{"compound": "yavapaiite-type BaSnP2O8", "system": "-4.5% uniaxial strain along [010]", "method": "r2SCAN", "lowest optical phonon frequency at Γ (imaginary shown as negative) [cm⁻¹]": -35.35, "⟨ε∞⟩": 2.765, "directionally averaged long-wavelength refractive index": 1.663}
{"compound": "TiCrC2", "space_group": "R-3m", "system": "-0.75% biaxial strain in the (11-20) plane", "method": "PBEsol", "unit cell dimension c [angstrom]": 14.32, "calculated density [g/cm3]": 5.813, "average nearest-neighbor distance ⟨dNN⟩ [angstrom]": 2.041, "shortest center-to-vertex distance in the C coordination polyhedron [angstrom]": 2.022, "longest center-to-vertex distance in the C coordination polyhedron [angstrom]": 2.110, "relative change in the (11-20) interplanar spacing [%]": 0.472}